[PBE] tetragonal TiSrO₃ (space group I4/mcm), -1.2% isotropic strain within the (001) plane: relative change in the (001) interplanar spacing = 0.898 %
[PBE] W3MoO12 (space group P4mm), +0.8% biaxial strain in the (001) plane: relative change in the (001) interplanar spacing = -0.855 %